{"formula": "Be2PdS3", "sg": "P42/mmc", "case": "temperature: 300", "xc": "Boltzmann equation in PET-MAD, on a structure that the potential relaxed and DFT didn't", "MLIP-BTE fraction of phonon thermal conductivity arising from intermode tunneling at room temperature [%]": 0.0, "relative weight of the four-phonon channel in the scattering of phonons that carry heat, from MLIP-based Boltzmann transport at room temperature [%]": 4, "phonon MFP at 50% of cumulative κL at room temperature from the Boltzmann transport equation with an MLIP [nm]": 117.0}
{"formula": "tetragonal Ag3GeTe4", "sg": "I-42m, tetragonal", "xc": "DFT (r2SCAN)", "ρ_calc [g/cm^3]": 6.04, "formation energy with respect to competing phases [meV per atom]": 3, "E_coh [eV per atom]": 2.78, "D(EF) [per eV per atom]": 0.63}
{"formula": "cubic InMgPt", "sg": "F-43m, cubic", "xc": "DFT (r2SCAN)", "magnetic moment per atom [Bohr magnetons per atom]": 0.00}
{"formula": "orthorhombic Ba2CaO9Ti3", "sg": "Cmm2, orthorhombic", "xc": "DFT (r2SCAN)", "ρ_calc [g/cm^3]": 5.29, "formation energy with respect to competing phases [meV per atom]": 28, "E_coh [eV per atom]": 6.45}
{"formula": "rhombohedral BInO2", "sg": "R-3m, rhombohedral", "xc": "DFT (r2SCAN)", "average volume per atom [Å³/atom]": 18.9}
{"formula": "orthorhombic technetium(VII) fluoride", "sg": "Aea2, orthorhombic", "xc": "r²SCAN+rVV10 with independent particles and HSE06's gap, where absorption reaches 1 per μm", "remark": "by direct transitions alone, 0.02 eV above the indirect gap", "photon energy at α = 1 × 10⁴ cm⁻¹ [eV]": 3.32}
{"formula": "hexagonal CuScSi", "sg": "P63/mmc, hexagonal", "xc": "DFT (r2SCAN)", "average volume per atom [Å³/atom]": 15.9}
{"formula": "Hf3C2As", "sg": "P63/mmc", "xc": "DFT-PBEsol", "formation energy [eV per atom]": -1.04}
{"formula": "cubic KCdF3", "sg": "Pm-3m", "xc": "vdW-DF3-opt2", "magnetic moment per atom [Bohr magnetons per atom]": 0.00}
{"formula": "BiZrO3(IO3)", "sg": "P21/c", "xc": "r²SCAN+rVV10", "calculated bandgap [eV]": 2.83}
{"formula": "rhombohedral InSiTe3", "sg": "R-3, rhombohedral", "xc": "derived from perturbation theory for the dielectric response (r²SCAN)", "highest principal index of refraction": 3.50, "average In BEC [e]": 3.68}
{"formula": "hexagonal Cu3S2", "sg": "P63/mmc, hexagonal", "xc": "r²SCAN, from the optical spectrum", "ħω_p (Drude) [eV]": 3.57}
{"formula": "cubic Cs2F6KSc", "sg": "Fm-3m, cubic", "xc": "DFT (r2SCAN)", "remark": "without LO-TO splitting", "maximum zone-center phonon frequency (no LO-TO splitting) [cm^-1]": 505}
{"formula": "trigonal Be4CuV", "sg": "P-3m1, trigonal", "xc": "DFT (r2SCAN)", "formation energy [eV per atom]": -0.18}
{"formula": "triclinic B2LiNa5P4", "sg": "P-1, triclinic", "xc": "a learned potential, harmonic, on a structure that the potential relaxed and DFT didn't", "lowest Γ-point optical phonon frequency from a machine-learned potential (negative if imaginary) [cm^-1]": 59, "highest Γ-point phonon frequency without LO-TO splitting (machine-learning potential) [cm^-1]": 1121, "MLIP-predicted frequency of the softest cell-doubling mode (negative for an unstable mode) [cm^-1]": 40, "imaginary soft-mode frequency from an ML potential (most negative value, 0 if none) [cm^-1]": 0, "upper limit of the phonon spectrum predicted by an ML potential [cm^-1]": 1161, "average phonon frequency from a machine-learning interatomic potential [cm^-1]": 256}
{"formula": "HfTiCl4", "sg": "Pmmn", "xc": "r²SCAN+rVV10", "formation energy [eV per atom]": -1.87}